| Compound | Space group | Functional | Result |
|---|---|---|---|
| Cs4Pa3US12 | Im-3m, #229 | r2SCAN+rVV10 shifted to the HSE06 gap | refractive index extrapolated to infinite wavelength 2.68; high-frequency relative permittivity 7.17; refractive index at 589 nm 3.40; direct optical absorption onset E_onset at 1 μm⁻¹ 1.76 eV; computed onset–gap separation (E_onset − E_gap) 0.01 eV; direct optical absorption onset E_onset at 10 μm⁻¹ 1.86 eV |
| RbAcCr2O8 | P-3m1, #164 | r2SCAN shifted to the HSE06 gap | refractive index extrapolated to infinite wavelength 1.84; high-frequency relative permittivity 3.38; refractive index at 589 nm 1.90; zero-frequency electronic birefringence Δn(0) 0.041; Δn at 589 nm 0.038; reciprocal dispersive power 18 |
| Bi4Po3S3 | R3m, #160 | r2SCAN+rVV10 shifted to the HSE06 gap | refractive index extrapolated to infinite wavelength 4.82; high-frequency relative permittivity 23.2; refractive index at 589 nm 5.53; zero-frequency electronic birefringence Δn(0) 0.436; Δn at 589 nm 0.427; direct optical absorption onset E_onset at 1 μm⁻¹ 0.53 eV |
| In3O2F5 | Pnma, #62 | r2SCAN shifted to the HSE06 gap | refractive index extrapolated to infinite wavelength 1.75; high-frequency relative permittivity 3.08; refractive index at 589 nm 1.78; zero-frequency electronic birefringence Δn(0) 0.034; Δn at 589 nm 0.045; reciprocal dispersive power 32 |
| Na2BiAuCl6 | P1, #1 | r2SCAN+rVV10 shifted to the HSE06 gap | refractive index extrapolated to infinite wavelength 1.90; high-frequency relative permittivity 3.61; refractive index at 589 nm 1.96; zero-frequency electronic birefringence Δn(0) 0.101; Δn at 589 nm 0.108; reciprocal dispersive power 23 |
| Li3Mg2PuO6 | C2/m | r2SCAN shifted to the HSE06 gap | refractive index extrapolated to infinite wavelength 1.89; high-frequency relative permittivity 3.58; refractive index at 589 nm 1.93; zero-frequency electronic birefringence Δn(0) 0.106; Δn at 589 nm 0.116; reciprocal dispersive power 33 |
| Bi3AsS6 | P21/m, #11 | r2SCAN+rVV10 shifted to the HSE06 gap | refractive index extrapolated to infinite wavelength 3.39; high-frequency relative permittivity 11.5; refractive index at 589 nm 3.98; zero-frequency electronic birefringence Δn(0) 0.424; Δn at 589 nm 0.765; direct optical absorption onset E_onset at 1 μm⁻¹ 1.36 eV |
| LiC3O3N3H3Cl | R3m, #160 | r2SCAN+rVV10 shifted to the HSE06 gap | refractive index extrapolated to infinite wavelength 1.65; high-frequency relative permittivity 2.72; refractive index at 589 nm 1.67; zero-frequency electronic birefringence Δn(0) 0.293; Δn at 589 nm 0.313; reciprocal dispersive power 42 |
| MgNbOsGa | F-43m, #216 | r2SCAN shifted to the HSE06 gap | refractive index extrapolated to infinite wavelength 4.79; high-frequency relative permittivity 23.0; refractive index at 589 nm 6.15; direct optical absorption onset E_onset at 1 μm⁻¹ 1.70 eV; computed onset–gap separation (E_onset − E_gap) 0.77 eV; direct optical absorption onset E_onset at 10 μm⁻¹ 1.77 eV |
| Li2Cu2PoO6 | C2/m, #12 | r2SCAN shifted to the HSE06 gap | refractive index extrapolated to infinite wavelength 2.15; high-frequency relative permittivity 4.63; refractive index at 589 nm 2.32; zero-frequency electronic birefringence Δn(0) 0.386; Δn at 589 nm 0.507; direct optical absorption onset E_onset at 1 μm⁻¹ 2.42 eV |
| CdPb2O2At2 | C2/m, #12 | r2SCAN shifted to the HSE06 gap + spin-orbit coupling | refractive index extrapolated to infinite wavelength 2.68; high-frequency relative permittivity 7.20; refractive index at 589 nm 3.17; zero-frequency electronic birefringence Δn(0) 0.291; Δn at 589 nm 0.675; direct optical absorption onset E_onset at 1 μm⁻¹ 2.03 eV |
| C7H8ClCuN3O2 | P-1 | r2SCAN+rVV10 shifted to the HSE06 gap | refractive index extrapolated to infinite wavelength 1.79; high-frequency relative permittivity 3.20; refractive index at 589 nm 1.83; zero-frequency electronic birefringence Δn(0) 0.389; Δn at 589 nm 0.439; reciprocal dispersive power 23 |
| AgSbSBr2 | Cmcm, #63 | r2SCAN+rVV10 shifted to the HSE06 gap | refractive index extrapolated to infinite wavelength 2.75; high-frequency relative permittivity 7.55; refractive index at 589 nm 3.06; zero-frequency electronic birefringence Δn(0) 0.214; Δn at 589 nm 0.140; direct optical absorption onset E_onset at 1 μm⁻¹ 1.58 eV |
| K2Sr2NpO6 | C2/m, #12 | r2SCAN shifted to the HSE06 gap | refractive index extrapolated to infinite wavelength 1.74; high-frequency relative permittivity 3.04; refractive index at 589 nm 1.77; zero-frequency electronic birefringence Δn(0) 0.086; Δn at 589 nm 0.093; reciprocal dispersive power 37 |
| CaLaFeVO6 | P1, #1 | r2SCAN+U shifted to the HSE06 gap | refractive index extrapolated to infinite wavelength 2.25; high-frequency relative permittivity 5.08; refractive index at 589 nm 2.35; zero-frequency electronic birefringence Δn(0) 0.069; Δn at 589 nm 0.079; direct optical absorption onset E_onset at 1 μm⁻¹ 2.85 eV |
| BiCuO(AsO4) | P-1, #2 | r2SCAN shifted to the HSE06 gap | refractive index extrapolated to infinite wavelength 1.95; high-frequency relative permittivity 3.79; refractive index at 589 nm 1.99; zero-frequency electronic birefringence Δn(0) 0.081; Δn at 589 nm 0.090; reciprocal dispersive power 32 |
| TlSc(BO3)2 | R-3, #148 | r2SCAN shifted to the HSE06 gap | refractive index extrapolated to infinite wavelength 1.94; high-frequency relative permittivity 3.75; refractive index at 589 nm 1.98; zero-frequency electronic birefringence Δn(0) 0.099; Δn at 589 nm 0.110; reciprocal dispersive power 30 |
| Ag5SbSe4 | Cmc21, #36 | r2SCAN shifted to the HSE06 gap | refractive index extrapolated to infinite wavelength 3.13; high-frequency relative permittivity 9.82; refractive index at 589 nm 3.57; zero-frequency electronic birefringence Δn(0) 0.116; Δn at 589 nm 0.139; direct optical absorption onset E_onset at 1 μm⁻¹ 1.13 eV |
| Ac4Co3FeO12 | P-1, #2 | r2SCAN+U shifted to the HSE06 gap | refractive index extrapolated to infinite wavelength 2.60; high-frequency relative permittivity 6.74; refractive index at 589 nm 3.09; zero-frequency electronic birefringence Δn(0) 0.140; Δn at 589 nm 0.411; direct optical absorption onset E_onset at 1 μm⁻¹ 2.31 eV |
| AgSbSeS | R3m, #160 | r2SCAN shifted to the HSE06 gap + spin-orbit coupling | refractive index extrapolated to infinite wavelength 3.13; high-frequency relative permittivity 9.82; refractive index at 589 nm 3.92; zero-frequency electronic birefringence Δn(0) 0.458; Δn at 589 nm 0.623; direct optical absorption onset E_onset at 1 μm⁻¹ 1.73 eV |
| LuSc3(BO3)4 | P-1 | r2SCAN shifted to the HSE06 gap | refractive index extrapolated to infinite wavelength 1.81; high-frequency relative permittivity 3.26; refractive index at 589 nm 1.83; zero-frequency electronic birefringence Δn(0) 0.065; Δn at 589 nm 0.067; reciprocal dispersive power 56 |
| Li3CuF7 | Cm | r2SCAN shifted to the HSE06 gap | refractive index extrapolated to infinite wavelength 2.52; high-frequency relative permittivity 6.33; refractive index at 589 nm 1.70; zero-frequency electronic birefringence Δn(0) 1.385; Δn at 589 nm 0.440; direct optical absorption onset E_onset at 1 μm⁻¹ 0.99 eV |
| YBe2B4O8(BO3) | Pna21, #33 | r2SCAN shifted to the HSE06 gap | refractive index extrapolated to infinite wavelength 1.63; high-frequency relative permittivity 2.67; refractive index at 589 nm 1.64; zero-frequency electronic birefringence Δn(0) 0.016; Δn at 589 nm 0.017; reciprocal dispersive power 79 |
| C12H12Cl2N2O3 | P-1 | r2SCAN+rVV10 shifted to the HSE06 gap | refractive index extrapolated to infinite wavelength 1.85; high-frequency relative permittivity 3.41; refractive index at 589 nm 1.98; zero-frequency electronic birefringence Δn(0) 0.668; Δn at 589 nm 0.928; direct optical absorption onset E_onset at 1 μm⁻¹ 3.08 eV |